First-principles data

* tungsten(IV) selenide, atomically thin sheet: DFT-LDA computed band gap 1.7 eV